DFT results

Within DFT (r2SCAN), La2Pt4Ga3Sb (space group P-4m2) is found to have a field gradient Vzz (La) of 5.13 ×10²¹ V/m², a field gradient's asymmetry (La) of 0.65, a quadrupole coupling size (La) of 25.5 MHz, a highest NQR line (La) of 5.23 MHz, a field gradient Vzz (Sb) of -11.8 ×10²¹ V/m² and a field gradient's asymmetry (Sb) of 0.00.
La3Ge6N11 (space group P4bm) was studied in DFT (r2SCAN), where its energy of formation equals -0.70 eV/atom.
Within DFT (r2SCAN), BiCoSe$_2$ (space group R$\bar{3}$m) is found to have a unscreened plasma energy of free electrons of 4.71 eV, a least unscreened plasma energy over polarisations of 1.46 eV, a lowest plasmon of 18.96 eV, an interband onset of 0.38 eV, a sunlight absorbed by an opaque piece of 43 % and a daylight through a 10 nm film of 23 %.
Within r²SCAN+rVV10, C17H13BF4N2O3 (space group P-1) is found to have a mean Bader charge (C) of 0.33 e, a mean Bader charge (H) of 0.11 e, a mean Bader charge (B) of 2.52 e, a mean Bader charge (O) of -1.18 e, a mean Bader charge (N) of -1.26 e and a mean Bader charge (F) of -0.87 e.
Within DFT (r2SCAN), Co2Ni6Rh (space group C2/m) is found to have a volume of 11.0 Å³/atom.
La$_2$Pt$_4$AgAs$_3$ (space group P$\bar{4}$m2) was studied in DFT (r2SCAN), where its states at the Fermi level equals 0.49 per eV per atom.
Within hybrid DFT (HSE06), NiMn$_2$Te$_6$ (space group P$\bar{3}$1m) is found to have a calculated band gap of 0.00 eV.
Sc2Zr3Ni2 (space group C2/m) was studied in DFT (r2SCAN), where its elastic constant (C11) equals 123 GPa, its elastic constant (C12) equals 71.3 GPa, its elastic constant (C13) equals 74.5 GPa, its elastic constant (C22) equals 149 GPa, its elastic constant (C23) equals 73.4 GPa and its elastic constant (C33) equals 136 GPa.